Calculated properties

## clean monoclinic HfO<sub>2</sub>(001) substrate after B<sub>2</sub>H<sub>6</sub> adsorption, coverage 0.95 per nm², reacted: split into BH2 (on Hf and O) and BH4 (on Hf), 2 B-H bonds opened
rev-vdW-DF2//r²SCAN+rVV10 results
remark: not checked against measurements; the surface is metastable, as it has a lower form; other products may be lower
E<sub>ads</sub> for reactive adsorption from the gas phase (negative if exothermic): -2.12 eV

## SiF<sub>4</sub>* → SiF<sub>3</sub>* + F* step on a RhSi(011) surface (MnP type, b < a < c) terminated by Si and precovered with 15.2 Si atoms per nm², 1.58 nm² cell
harmonic transition-state theory on RPBE//rev-vdW-DF2 results
log10 k<sub>b</sub> (s⁻¹ per site, unit coverages) at 300 °C: -2.8
log10 of the reactive sticking probability at 300 °C: -12.7

## monoclinic ZrO2 (space group P21/c), Cl on O's site next to Nb on Zr's site, charge 0, spin 1, on the O site with 3 Zr at a mean 2.09 Å, about C1 symmetry, nucleus: Zr with 6 O at 2.04 to 2.26 Å and 1 Cl at 2.62 Å, 3.6 Å from the atom with the most spin
PBEsol on HSE06 geometries results
remark: hardly checked against measurements for such a metal; the isotropic part lacks core polarization
Zr-91 spin-dipolar hyperfine constant A<sub>dip</sub> (A∥ = A<sub>iso</sub> + 2A_dip): -0.50 MHz

## interstitial H in amorphous In-Ti oxide (In:Ti = 5:1), 155-atom sample no. 4
DD-PBE0 + transition-state theory with r²SCAN prefactors results
remark: a learned potential made the glass; the activation energy is too high, to judge by measurements on In-Ga-Zn oxides
base-10 logarithm of the defect diffusivity in cm²/s at 100 °C in the +1 charge state: -15.1
base-10 logarithm of the defect diffusivity in cm²/s at 200 °C in the +1 charge state: -12.2
base-10 logarithm of the defect diffusivity in cm²/s at 300 °C in the +1 charge state: -10.3
base-10 logarithm of the defect diffusivity in cm²/s at 400 °C in the +1 charge state: -9.1

## bare NiAl(110), ordered monolayer of the thiol C10H5F17S (R-SH → RS* + ½ H2, R = 1H,1H,2H,2H-perfluorodecyl), 3.46 molecules per nm², 2 per cell
optB88-vdW on rev-vdW-DF2 geometries results
remark: not checked against measurements; noisy by about 0.05 eV
work function of the unfunctionalized surface: 4.90 eV

## clean CoSi<sub>2</sub>(111) surface with Si–Co–Si trilayer termination, surface Si atom (bonded to 3 Co and 2 Si, and to I and Hf of the adsorbate; level with the adsorbate-free surface's top heavy atom; one of 2 alike) beside reacted HfI4 (split into HfI3 (on Co and Si) and I (on Co and Si)), coverage 0.91 per nm²
r²SCAN ΔSCF on r²SCAN+rVV10 geometries results
remark: its lab check passed, but had no case like this; other products may be lower
Si 2p3/2 binding energy (referenced to the Fermi level, calibrated to one measured line): 99.25 eV
Si 2p3/2 relative binding energy (substrate line set to zero): -0.14 eV
initial-state contribution to the Si 2p3/2 core-level shift relative to the substrate peak: -0.05 eV
final-state term of ΔE<sub>B</sub>(Si 2p3/2) relative to the substrate peak: -0.09 eV

## cubic nickel disilicide (space group Fm-3m), P on Si's site near Si on Ni's site
DFT (PBEsol) results
remark: not checked against measurements; the real crystal may never be dilute in its defects
ΔE<sub>f</sub> relative to substitutional P on the Ni sublattice: -0.05 eV

## otherwise pristine GaP(110) surface, reaction C2H5* + H* → C2H6(g) (recombinative desorption) at two top atoms that face each other across a trough (Ga-C2H5 and P-H), 1.25 nm² cell
transition-state theory on r²SCAN+rVV10 results
remark: this method missed its lab check on barriers
decadic logarithm of the unimolecular rate constant in s⁻¹ for barrier crossing at 400 °C: 4.5
decadic logarithm of the unimolecular rate constant in s⁻¹ for barrier crossing at 550 °C: 6.0
decadic logarithm of the unimolecular rate constant in s⁻¹ for barrier crossing at 700 °C: 7.1

## single Zr atom on free-standing monolayer 1H-WS<sub>2</sub> with a V_WS6 vacancy complex (one W and its six S neighbours missing), where it lands
r²SCAN+rVV10 results
remark: this method missed its lab check
vertical distance from the sheet midplane: 0.82 Å

## SiC (space group P63mc), Nb on Si's site at the C core of the basal 90° Shockley partial, 4H polytype, Burgers vector 1/3⟨1-100⟩, line along ⟨11-20⟩, glide plane (0001), core structure: glide set, with the double-period reconstruction, one defect per 12.3 Å of line
DFT (r2SCAN) results
remark: an electronic state is unsure
nearest-neighbour distance of Nb in the bulk, charge state +1: 2.02 Å
Lowdin charge of Nb, bulk defect in charge state +1: 1.23 e

## Si(110) with adsorbed H covering the rest of the surface, band of the umbrella of CH3 bonded to Ga (2 modes per cell) at the reacting site after the step Ga(CH3)3(g) → Ga(CH3)2* + CH3* (at two bonded surface atoms (bare Si and bare Si)), 1.3 nm² cell
DFT (PBEsol) results
remark: not checked against measurements; the product may have lower forms
infrared band strength per cell for out-of-plane polarisation: 2.6 km/mol

## HfSiO4 (space group I41/amd), Al on Si's site next to interstitial H, in its lowest form at each charge
DFT (r2SCAN) results
remark: not checked against measurements
lowest principal value of the force dipole tensor at defect charge q = 0 (positive when it dilates the crystal): 4.1 eV
intermediate eigenvalue of the elastic dipole tensor in charge state 0 (positive for lattice expansion): 9.4 eV
highest principal component of the elastic dipole tensor, P<sub>max</sub> (charge state 0, positive for expansion of the host): 12.9 eV

## boron nitride, PKA on the N sublattice, hexagonal BN structure, bonded to 3 B, 192-atom cell at 0 K, at r2SCAN+rVV10's lattice, kicked about 3° off [0001], 88° from pointing at a bonded neighbour, on a line that passes 0.2 Å from the B atom 3.2 Å ahead, one trajectory after a recoil of 32.6 eV
HSE06 on r²SCAN geometries results
remark: not checked against measurements
excess energy of the relaxed damaged cell over the undamaged cell: 10.34 eV

## adsorbate-free Mo(110), band of the rock of CH3 bonded to C (mixed with the twist of CH2 bonded to C and S; the higher in wavenumber of 2 such; one mode per cell) at the reacting site after the step EtSH → SEt* + H* (EtSH dissociates at a bond to H), 1.1 nm² cell
rev-vdW-DF2 results
remark: not checked against measurements; the product may have lower forms
infrared band strength per cell for out-of-plane polarisation: 0.2 km/mol

## one Re atom on free-standing monolayer GaS with one S vacancy in the upper face, at the transition state for passing through
r²SCAN+rVV10 results
remark: the top is a crossing of two electronic states; the highest hop lies on one face, not in the crossing
atom height above the monolayer mid-plane: -3.64 Å
q<sub>Bader</sub>(Re): 0.57 e
Hirshfeld moment on Re: 3.51 μB
net magnetic moment (spin): 5 μB
minimum Re–S separation: 2.40 Å
minimum Re–Ga separation: 2.87 Å

## reactant complex of the protolysis reaction Mo(N(CH<sub>3</sub>)<sub>2</sub>)4 + N<sub>2</sub>H<sub>4</sub> → Mo(N(CH<sub>3</sub>)<sub>2</sub>)3(NH<sub>2</sub>NH) + HN(CH<sub>3</sub>)<sub>2</sub> in the gas phase, singlet
PW6B95-D3(BJ)//ωB97X-D3(BJ) results
remark: not checked against measurements
enthalpy minus the summed enthalpies of the isolated reactants, all at 298 K: -19.2 kJ/mol